Within PBEsol+DMFT, a neutral Co-on-Al antisite in FeCoAl2 (P4/mmm) (under +2.25% of biaxial strain in the (001) plane, 32-atom cell) is found to have a largest long-lived d-shell local moment in the paramagnetic state of 1.389 Bohr magnetons and a highest instantaneous on-site magnetic moment of the d electrons of 1.816 Bohr magnetons.
A substitutional lead impurity at the platinum site (next to 4 Co, 4 Ni and 4 Pt) in CoNi2Pt2 (I4mm, tetragonal) (site fraction 1/10) was studied in PBEsol+DMFT, where its largest long-lived d-shell local moment in the paramagnetic state equals 1.394 Bohr magnetons and its highest instantaneous on-site magnetic moment of the d electrons equals 1.816 Bohr magnetons.